optB88-vdW predicts that ScAlN<sub>2</sub> in No. 156 has a formation energy of -1.9 eV per atom. DFT (LDA) predicts that α-silicon nitride in No. 159 (biaxially strained by -0.75% in the (0001) plane) has a mean electron effective mass of 0.68 electron masses. Experiment gives Si3N4 (amorphous) an electron mass of 0.5 m_e (film, approximate value).